At the HSE06 on r²SCAN geometries level, an In atom (bonded to 5 O at 2.04 to 2.53 Å) in amorphous multicomponent oxide with In, Ga and Zn cations in a mole ratio of 2:2:1 (defect-free quenched configuration #6) (remark: such values missed their lab check, which had only other elements; a learned potential made the glass) shows a quadrupole coupling C_Q of ¹¹⁵In of -234 MHz.

At the HSE06 on r²SCAN geometries level, an In atom (bonded to 4 O; to 5 O without the defect; 2.70 Å from the defect) at an O vacancy (charge +2; the missing O was bonded to 3 In and 1 Ga; nearest metals Ga at 2.1 Å, In at 2.5 Å, In at 2.5 Å, In at 2.7 Å and In at 3.3 Å) in amorphous multicomponent oxide with In, Ga and Zn cations in a mole ratio of 3:1:1 (remark: such values missed their lab check, which had only other elements; a learned potential made the glass) shows a quadrupole coupling C_Q of ¹¹⁵In of 278 MHz.

At the DFT-r2SCAN level, an In atom (bonded to 4 O; 2.21 Å from the defect) at an O vacancy (charge +2; the missing O was bonded to 1 In, 1 Ga and 1 Zn; nearest metals In at 2.2 Å, Zn at 2.2 Å, Ga at 2.8 Å, Zn at 3.1 Å and In at 3.5 Å) in amorphous InGaZnO4 of low density (5.24 g/cm³) (remark: such values missed their lab check, which had only other elements; a learned potential made the glass; includes a lasting rearrangement of the glass) shows a quadrupole coupling C_Q of ¹¹⁵In of 257 MHz and a field-gradient asymmetry η of 0.81.

At the DFT-r2SCAN level, an In atom (bonded to 5 O; 3.85 Å from the defect) at an O vacancy holding one H (charge +1; as H on metal; the missing O was bonded to 1 In, 2 Ga and 1 Zn; nearest metals Ga at 1.8 Å, Ga at 2.1 Å, In at 2.2 Å, Zn at 2.4 Å and Zn at 3.6 Å) in amorphous multicomponent oxide with In, Ga and Zn cations in a mole ratio of 1:2:1 (remark: such values missed their lab check, which had only other elements; a learned potential made the glass) shows a quadrupole coupling C_Q of ¹¹⁵In of 243 MHz and a field-gradient asymmetry η of 0.73.

According to LAK on r²SCAN geometries, an In atom (with a share of the trapped electrons; neighbours O at 2.18, 2.22, 2.28 and 2.28 Å; nearest metal Zn at 2.94 Å; 2.71 Å from the defect) at interstitial H (charge -1; as a hydroxyl; nearest metals Zn at 2.4 Å, Zn at 2.4 Å, Zn at 2.6 Å, Zn at 2.7 Å and In at 2.7 Å) in amorphous multicomponent oxide with In, Ga and Zn cations in a mole ratio of 1:3:6 (remark: such values missed their lab check, which had only other elements; a learned potential made the glass; it may ionize in a larger cell; metals trap two of the electrons, and in HSE06 such forms are almost never as stable as charge +1) has a quadrupole coupling C_Q of ¹¹⁵In of -220 MHz and a field-gradient asymmetry η of 0.14.

At the HSE06 on r²SCAN geometries level, an In atom (neighbours O at 2.18, 2.18, 2.23, 2.25, 2.25 and 2.32 Å; nearest metal Ga at 3.05 Å; 2.59 Å from the defect) at interstitial H (charge +1; as a hydroxyl; nearest metals In at 2.6 Å, In at 2.6 Å, In at 2.7 Å, In at 3.1 Å and In at 3.3 Å) in amorphous In-Ga-Zn oxide (In:Ga:Zn = 3:1:2) (remark: such values missed their lab check, which had only other elements; a learned potential made the glass) shows a quadrupole coupling C_Q of ¹¹⁵In of 127 MHz and a field-gradient asymmetry η of 0.62.

According to HSE06 on r²SCAN geometries, an In atom (bonded to 5 O; 2.70 Å from the defect) at interstitial H (charge +1; as a hydroxyl; nearest metals Zn at 2.5 Å, In at 2.6 Å, In at 2.7 Å, In at 2.9 Å and In at 3.2 Å) in amorphous multicomponent oxide with In, Ga and Zn cations in a mole ratio of 2:1:1 (remark: such values missed their lab check, which had only other elements; a learned potential made the glass) has a quadrupole coupling C_Q of ¹¹⁵In of 255 MHz.

According to DFT-r2SCAN, an In atom (bonded to 5 O; 3.03 Å from the defect) at an O vacancy (charge 0; the missing O was bonded to 4 In; nearest metals In at 1.8 Å, In at 2.2 Å, In at 2.9 Å, In at 3.0 Å and In at 3.1 Å) in amorphous form of In2O3 (remark: such values missed their lab check, which had only other elements; a learned potential made the glass; it may ionize in a larger cell; includes a lasting rearrangement of the glass; the sign means little, as η is near 1) has a quadrupole coupling C_Q of ¹¹⁵In of -339 MHz and a field-gradient asymmetry η of 0.91.

At the DFT-r2SCAN level, an In atom (bonded to 6 O at 2.16 to 2.52 Å) in amorphous oxide of In and Zn in the atomic ratio 1:5 (defect-free quenched configuration #1) (remark: such values missed their lab check, which had only other elements; a learned potential made the glass) shows a quadrupole coupling C_Q of ¹¹⁵In of 212 MHz and a field-gradient asymmetry η of 0.31.

At the LAK on r²SCAN geometries level, an In atom (bonded to 6 O; 3.79 Å from the defect) at interstitial H (charge -1; as a hydroxyl; nearest metals In at 2.6 Å, In at 2.7 Å, In at 2.7 Å, In at 2.8 Å and In at 2.9 Å) in amorphous In-Ga-Zn oxide (In:Ga:Zn = 10:1:1) (remark: such values missed their lab check, which had only other elements; a learned potential made the glass; it may ionize in a larger cell; metals trap two of the electrons, and in HSE06 such forms are almost never as stable as charge +1) shows a quadrupole coupling C_Q of ¹¹⁵In of 161 MHz.

At the DFT-r2SCAN level, an In atom (bonded to 5 O at 2.10 to 2.19 Å) in amorphous multicomponent oxide with In, Ga and Zn cations in a mole ratio of 3:2:1 (defect-free quenched configuration #2) (remark: such values missed their lab check, which had only other elements; a learned potential made the glass) shows a quadrupole coupling C_Q of ¹¹⁵In of -178 MHz and a field-gradient asymmetry η of 0.65.

According to HSE06 on r²SCAN geometries, an In atom (bonded to 6 O; 3.50 Å from the defect) at interstitial H (charge -1; as H on metal; nearest metals Zn at 1.7 Å, In at 1.8 Å, Zn at 2.6 Å, Ga at 3.2 Å and Zn at 3.2 Å) in amorphous multicomponent oxide with In, Ga and Zn cations in a mole ratio of 1:1:4 (remark: such values missed their lab check, which had only other elements; a learned potential made the glass; usually not the lowest form at this charge) has a quadrupole coupling C_Q of ¹¹⁵In of -365 MHz.

At the DFT-r2SCAN level, an In atom (bonded to 5 O; 2.42 Å from the defect) at an O vacancy (charge +2; the missing O was bonded to 3 In and 1 Ga; nearest metals In at 2.2 Å, Ga at 2.2 Å, In at 2.4 Å, In at 2.7 Å and Zn at 3.0 Å) in amorphous multicomponent oxide with In, Ga and Zn cations in a mole ratio of 4:1:1 (remark: such values missed their lab check, which had only other elements; a learned potential made the glass; includes a lasting rearrangement of the glass) shows a quadrupole coupling C_Q of ¹¹⁵In of 310 MHz and a field-gradient asymmetry η of 0.88.

At the LAK on r²SCAN geometries level, an In atom (bonded to 5 O at 2.08 to 2.29 Å) (the lower in coupling of 2 such) in amorphous multicomponent oxide with In, Ga and Zn cations in a mole ratio of 5:1:6 (defect-free quenched configuration #1) (remark: such values missed their lab check, which had only other elements; a learned potential made the glass) shows a quadrupole coupling C_Q of ¹¹⁵In of -183 MHz.

According to HSE06 on r²SCAN geometries, an In atom (bonded to 6 O at 2.10 to 2.28 Å) in amorphous In-Zn oxide (In:Zn = 1:1) (defect-free, quenched sample 1) (remark: such values missed their lab check, which had only other elements; a learned potential made the glass; the sign means little, as η is near 1) has a quadrupole coupling C_Q of ¹¹⁵In of 188 MHz.

At the HSE06 on r²SCAN geometries level, an In atom (bonded to 6 O; 3.25 Å from the defect) at an O vacancy (charge 0; the missing O was bonded to 1 In and 2 Ga; nearest metals Ga at 2.0 Å, In at 2.1 Å, Ga at 2.3 Å, In at 2.4 Å and In at 3.2 Å) in amorphous oxide of In and Ga in the atomic ratio 2:1 (remark: such values missed their lab check, which had only other elements; a learned potential made the glass) shows a quadrupole coupling C_Q of ¹¹⁵In of 198 MHz.

According to HSE06 on r²SCAN geometries, an In atom (bonded to 6 O; 3.37 Å from the defect) at interstitial H (charge -1; as H on metal; nearest metals Zn at 1.6 Å, Zn at 1.9 Å, In at 2.9 Å, Zn at 3.0 Å and Zn at 3.0 Å) in amorphous oxide of In and Zn in the atomic ratio 1:3 (remark: such values missed their lab check, which had only other elements; a learned potential made the glass; usually not the lowest form at this charge) has a quadrupole coupling C_Q of ¹¹⁵In of 282 MHz.

According to DFT-r2SCAN, an In atom (bonded to 5 O at 2.07 to 2.26 Å) in amorphous oxide of In and Zn in the atomic ratio 5:1 (defect-free quenched configuration #2) (remark: such values missed their lab check, which had only other elements; a learned potential made the glass) has a quadrupole coupling C_Q of ¹¹⁵In of -191 MHz and a field-gradient asymmetry η of 0.44.

At the LAK on r²SCAN geometries level, an In atom (with a share of the trapped electrons; neighbours O at 2.10, 2.13, 2.21 and 2.21 Å; nearest metal In at 3.11 Å; 4.67 Å from the defect) at interstitial H (charge -1; as a hydroxyl; nearest metals In at 2.5 Å, In at 2.5 Å, In at 2.8 Å, In at 3.0 Å and In at 3.1 Å) in amorphous oxide of In and Ga in the atomic ratio 3:1 (remark: such values missed their lab check, which had only other elements; a learned potential made the glass; it may ionize in a larger cell; metals trap two of the electrons, and in HSE06 such forms are almost never as stable as charge +1; includes a lasting rearrangement of the glass) shows a quadrupole coupling C_Q of ¹¹⁵In of 179 MHz and a field-gradient asymmetry η of 0.56.

At the HSE06 on r²SCAN geometries level, an In atom (bonded to 5 O; to 6 O without the defect; 2.46 Å from the defect) at an O vacancy holding one H (charge +1; as H on metal; the missing O was bonded to 2 In and 2 Zn; nearest metals Zn at 1.9 Å, In at 2.1 Å, In at 2.5 Å, Zn at 3.0 Å and Ga at 3.4 Å) in amorphous In-Ga-Zn oxide (In:Ga:Zn = 1:1:2) (remark: such values missed their lab check, which had only other elements; a learned potential made the glass) shows a quadrupole coupling C_Q of ¹¹⁵In of -265 MHz.

According to DFT-r2SCAN, an In atom (with a share of the trapped electrons; neighbours O at 2.10, 2.14, 2.16 and 2.47 Å; nearest metal Ga at 2.65 Å; 2.58 Å from the defect) at interstitial H (charge -1; as a hydroxyl; nearest metals Zn at 2.3 Å, In at 2.5 Å, Zn at 2.5 Å, In at 2.6 Å and Ga at 2.7 Å) in amorphous multicomponent oxide with In, Ga and Zn cations in a mole ratio of 2:1:2 (remark: such values missed their lab check, which had only other elements; a learned potential made the glass; it may ionize in a larger cell; metals trap two of the electrons, and in HSE06 such forms are almost never as stable as charge +1; includes a lasting rearrangement of the glass) has a quadrupole coupling C_Q of ¹¹⁵In of -303 MHz and a field-gradient asymmetry η of 0.81.

At the LAK on r²SCAN geometries level, an In atom (bonded to 6 O; 3.03 Å from the defect) at interstitial H (charge +1; as a hydroxyl; nearest metals Zn at 2.3 Å, Zn at 2.4 Å, Zn at 2.4 Å, In at 2.5 Å and Ga at 3.0 Å) in amorphous multicomponent oxide with In, Ga and Zn cations in a mole ratio of 4:2:3 (remark: such values missed their lab check, which had only other elements; a learned potential made the glass) shows a quadrupole coupling C_Q of ¹¹⁵In of 79 MHz.

At the LAK on r²SCAN geometries level, an In atom (with a share of the trapped electrons; neighbours O at 2.10, 2.17, 2.18, 2.23 and 2.38 Å; nearest metal Ga at 3.06 Å; 2.55 Å from the defect) at interstitial H (charge -1; as a hydroxyl; nearest metals Ga at 2.5 Å, In at 2.6 Å, Ga at 2.7 Å, In at 2.7 Å and In at 3.5 Å) in amorphous oxide of In and Ga in the atomic ratio 1:2 (remark: such values missed their lab check, which had only other elements; a learned potential made the glass; metals trap two of the electrons, and in HSE06 such forms are almost never as stable as charge +1; includes a lasting rearrangement of the glass) shows a quadrupole coupling C_Q of ¹¹⁵In of -139 MHz and a field-gradient asymmetry η of 0.86.